Computed values

crystal & space group & functional & result & observed \\
\hline
HoICl$_2$ & C2/m & r²SCAN+rVV10 & volume 33.7 Å³ per atom & - \\
zinc-blende AlN & - & r²SCAN & computed band gap 3.93 eV & band gap = 5.34 eV (zinc blende, indirect) \\
Li$_4$RuH$_5$ & I4/m & GGA-PBEsol & net moment 0.00 μB per atom & - \\
MgMnN$_2$ & Pnma & r²SCAN & density 4.14 g/cm³; energy above competing phases 211 meV/atom; cohesive energy 4.27 eV/atom & - \\